Within DFT-HSE06, Ag3PO4 (P-43n) (-0.8% uniaxial strain along [001]) is found to have a volumetric mass density of 6.261 g/cm^3, an avg. NN distance rNN of 1.861 Å, a minimum distance from O to its nearest neighbors of 1.545 Å, a maximum distance from O to its first-shell neighbors of 1.545 Å and an average transverse strain of 0.311 %. As measured, unstrained Ag3PO4 (P-43n) has a density of 6.39 g/cm³.
Co3FePd (P-1, No. 2) (P-1 order with 62% unlike pairs) was studied in DFT-PBEsol, where its volumetric mass density equals 9.755 g/cm^3, its avg. NN distance rNN equals 2.454 Å, its unit cell dimension a equals 5.680 Å, its unit-cell parameter b equals 6.664 Å and its c-axis lattice parameter equals 6.735 Å.